Computed values

Calculations on ordered LiIn0.5Ga0.5Se2 [I-42m] with GGA-PBEsol yield a theoretical bandgap of 0.86 eV.

With r²SCAN, we obtain for Ti2Ir2CoCuAl2 [P-4m2] (spins parallel) a magnetic moment of 0.18 Bohr magnetons per atom.

With MS-PBEl, we obtain for NbB2 [P63/mmc] (in the WB2 lattice) a density of states within about 0.4 eV of the Fermi energy of 0.116 states/eV per atom.

With AM05, we obtain for ordered Hf0.5Ti1.5P [I4mm] a density of states within about 0.2 eV of the Fermi energy of 0.550 states/eV per atom.

Calculations on Hg5ZnS2Te4 [P3m1] (under uniaxial strain of +2% in the [1-100] direction, other dimensions fixed) with r²SCAN yield a ΔE vs. the undeformed cell of 2.426 meV/atom and a longitudinal stress in uniaxial tension (+) or compression (−) of 1.298 GPa.

Calculations on C16H4Br4N4 [P-1] (biaxially strained by +3.6% in the (100) plane) with PET-MAD-S 1.6+D3(BJ) (machine-learned potential) yield a ΔE vs. the undeformed cell of 2.800 meV/atom and an average in-plane normal stress (+ tensile, − compressive) of 0.683 GPa.

Calculations on C2H6Br5SeTa [Cmc21] with PET-OMat-S+D3(BJ) (machine-learned potential) (remark: without LO-TO splitting) yield a highest optical phonon frequency at Γ of 3108 cm^-1.

Calculations on CoNiAl [P3m1] with r²SCAN yield a magnetic moment of 0.77 Bohr magnetons per atom.

With r²SCAN, we obtain for MgIr2Sn2 [Pmmn] a mean atomic volume of 18.8 Å³ per atom.

With B3LYP, we obtain for C7H10O5 [P1] a theoretical minimum direct band gap of 6.957 eV.

With HSE, we obtain for ordered Hf2IrAs0.75P0.25 [Cm] (in the Hf8Ni4As3P lattice) a density of states within about 0.4 eV of the Fermi energy of 0.420 states/eV per atom.

With HSE, we obtain for MgRh2CoC [P4/mmm] (remark: doubtful: the run may have ended in a false, metastable or unconverged electronic or spin state) a density of states within about 0.2 eV of the Fermi energy of 0.271 states/eV per atom, a spin polarisation in the vicinity of the Fermi level of -43.22 %, a C11 of 338.9 GPa, a C12 of 113.8 GPa, a C13 of 76.00 GPa and a C33 of 266.4 GPa.

Calculations on YbI2 [Pnma] (in the EuI2 lattice) with GGA-PBEsol yield a K_0 of 9 GPa.

With HSE, we obtain for Heusler GdAg2In (strained +6.75% in shear between [110] and [001]) a density of states within about 0.2 eV of the Fermi energy of 0.288 states/eV per atom, a spin polarisation in the vicinity of the Fermi level of -14.37 % and a maximum local spin moment of 7.113 μB.

Calculations on Ni6Ga2Al [C2/m] with GGA-PBEsol yield a theoretical bandgap of 0.00 eV.

Calculations on BaTiAs2O8 [P-3] with GGA-PBEsol (remark: doubtful) yield an electron effective mass m* of 2.10 m0.